Calculated properties

We ran rVV10 on C12H16NiO2S8 (P-1) (at 4 GPa) (remark: without LO-TO splitting) and found that its highest Γ-point phonon frequency is 3072 cm⁻¹.
When CoAgSn$_{6}$ (R$\bar{3}$) is calculated with DFT (LDA), the formation energy is 0.1 eV/atom.
When Pb$_{3}$Cd$_{2}$S$_{5}$ (I4/mmm) (+0.75% biaxial strain parallel to (100)) is calculated with PET-OMat-S (machine-learned potential), the energy difference ΔE with respect to the unstrained lattice is 0.827 meV per atom and the average in-plane normal stress (+ tensile, − compressive) is 0.719 GPa.
We ran PET-OMat-S (machine-learned potential) on Y$_{2}$Ag$_{2}$MgGa$_{2}$ (P1) (P1-ordered) and found that its modulus of rigidity (Hill average) is 25.41 GPa, its VRH Young's modulus is 67.66 GPa, its highest zone-center phonon frequency of the computed cell is 319.1 cm⁻¹, its relative energy E$_{rel}$ (reference: C2/m ordering) is 41.16 meV per atom, its Poisson's ratio (Voigt–Reuss–Hill average) is 0.331 and its speed of sound (longitudinal, polycrystalline) is 4.040 km s⁻¹.